| formula | space group | system | theory | remark | result | experiment |
|---|---|---|---|---|---|---|
| Au2Ag8In | C2/m | (001) surface, 18.7 Å film | r²SCAN | - | surface energy 1.13 J/m² | - |
| InSb3Se6 | P2_1/m, monoclinic | - | r²SCAN | doubtful: it includes the strain energy of another functional's geometry | formation energy -0.36 eV per atom | - |
| TiMo3S7Se | Pm | Cl substituting for S (site 6 of 7), 1 in 28 | r2SCAN+D3(BJ)-ATM | - | substitution energy -0.97 eV | - |
| Sr2CN2F2 (11-20) surface | P-3m1, trigonal | thickness t = 6.0 Å | optB88-vdW | doubtful: it includes the strain energy of another functional's geometry | surface energy 0.76 J/m² | - |
| Ir3Co4 | R3m | (11-20) surface, 6.6 Å film | BEEF-vdW | doubtful: it includes the strain energy of another functional's geometry | surface energy 2.52 J/m² | - |
| ordered Mg0.625Zn0.375O | P3m1, trigonal | neutral missing magnesium atom (site 2 of 5), 48-atom supercell, referenced to the pure elements | SevenNet-l3i5 (machine-learned potential) | - | formation energy 7.24 eV | - |
| Ga13Pb2As12Sb3 | Cm | far pair | optB88-vdW | - | net spin moment of the cell 0.000 μB; largest spin moment on one atom 0.000 μB | - |
| Ni3Sb | Pm-3m | - | TM | doubtful: it includes the strain energy of another functional's geometry | formation energy -0.24 eV per atom | Ni3Sb (δ, Pmmn): formation enthalpy = -75.3 kJ/mol |
| Li2CdSb | Fm-3m | (110) surface, 9.5 Å film | r²SCAN | - | density of states within about 0.2 eV of the Fermi level 0.346 states/eV per atom | - |
| Au2Sb (gold antimonide) | P6_3/mmc, hexagonal | tin substituting for antimony, 1 out of 8 | HSE06 | - | density of states within about 0.4 eV of the Fermi level 0.322 states/eV per atom | - |
| NbRu2Ni | P4/mmm | - | r2SCAN+SOC | - | density of states within about 0.4 eV of the Fermi level 0.780 states/eV per atom | - |
| RuAl6Si2 (ruthenium aluminum silicide) | P-62m, hexagonal | (10-10) surface plane, thickness t = 17.5 Å | r²SCAN | - | mean distance to the nearest neighbour 2.511 Å; distance between the film's outermost nuclei 15.71 Å; shortest distance between two atoms 2.436 Å | - |
| NaNpCO5 | Pmn2_1, orthorhombic | neutral interstitial sodium, simulation box of 32 atoms | HLE16 | - | net spin moment of the cell 9.002 μB; largest spin moment on one atom 2.822 μB | - |
| Ru-Ga-Al compound Ru3Ga2Al | Cmmm, orthorhombic | - | PBEsol | - | elastic Debye temperature 467.8 K | - |
| Cr-Au compound CrAu8 | I4/mmm, tetragonal | palladium substituting for gold (next to 10 Au and 2 Cr), 1 out of 24 | PBEsol | - | density of states within about 0.4 eV of the Fermi level 0.419 states/eV per atom; spin polarisation near the Fermi level 21.31 %; largest spin moment on one atom 3.714 μB | - |
| Ta-W compound Ta2W | I4/mmm, tetragonal | (001) surface plane, thickness t = 9.8 Å | r²SCAN | - | work function 3.99 eV | - |
| ordered Mg0.5Zn0.5O | Pna2_1, orthorhombic | - | PBEsol+D3 | doubtful: it includes the strain energy of another functional's geometry | formation energy -2.14 eV per atom | - |
| β-MgMoO4 | C2/m | Ti substituting for Mo (site 1 of 2), 1 in 4 | r²SCAN | - | net spin moment of the cell 2 μB; largest spin moment on one atom 0.668 μB | - |
| UAuSn | P63/mmc | (11-20) surface, 5.0 Å film | PBEsol+SOC | doubtful: the cells may be in different spin or electronic states, so their differences needn't come from the stated change | surface energy 1.06 J/m² | - |
| ordered SnS1.5Se0.5 | C2/m, monoclinic | nanosheet, 1L | TASK | - | ionization potential 6.71 eV | - |
| MgCd6S3Te4 | R3m, rhombohedral | neutral missing tellurium atom (site 3 of 4), simulation box of 42 atoms | r²SCAN | - | mean outward shift of the defect site's first shell of neighbours -0.446 Å; largest shift of a host atom 0.710 Å | - |
| ordered KInAs0.5P0.5 | P-1, triclinic | - | LDA | doubtful: it includes the strain energy of another functional's geometry | formation energy -0.42 eV per atom | - |
| AgAuCuSn | P3m1 | (11-20) surface, 8.4 Å film | r2SCAN+D3(BJ) | doubtful | density of states within about 0.2 eV of the Fermi level 0.305 states/eV per atom | - |
| NaGaTe2 (sodium gallium telluride) | I-42d, tetragonal | - | MACE-MPA-0 (machine-learned potential) | - | elastic constant C44 11.66 GPa; Poisson's ratio (Hill average) 0.339; longitudinal speed of sound in a polycrystal 2.669 km/s; transverse speed of sound in a polycrystal 1.317 km/s; elastic Debye temperature 135.2 K | - |